We ran r2SCAN+rVV10 on the etch step (*O)2TiF2 + HF(g) + H2O(g) → (*O)TiF3 + *OH + H2O(g) (HF breaking the Ti-O back bond, with H2O as the proton's relay; once the site has reacted with 1 HF; Ti in place of the reacting Si atom; the site also has a dative bond to *OH) on α-cristobalite SiO2(101) with 4.9 single silanols per nm² (1.63 nm² cell) (remark: not checked against measurements) and found that its coadsorption energy E_coads of both reactant molecules (negative = bound) is -1.48 eV, its ΔE (separated reactants → separated products) is -0.49 eV, its final-state energy relative to the separated reactants (products still adsorbed) is -0.98 eV and its desorption energy E_des of the volatile product is 0.49 eV.